First-principles data

[PET-MAD-S 1.6 (machine-learned potential)] Al3 As5 In3 P1 (Cm), -4.5% axial strain in the [001] direction: strain energy = 14.88 meV atom⁻¹, longitudinal stress in uniaxial tension (+) or compression (−) = -4.283 GPa
[HSE06@PBE] CsAsBr4 (Cmmm), on the lattice of CsAsI4: calculated E_g^dir = 2.404 eV
[PET-OMAD-S (machine-learned potential)] TiPd2Ag (Fm-3m) (remark: doubtful: the cell is unstable against strain in DFT): c11 = 130.3 GPa, c12 = 185.5 GPa, c44 = 75.36 GPa
[HSE06] Bi1 Na1 O6 Zr2 (P4mm): calculated band gap = 4.11 eV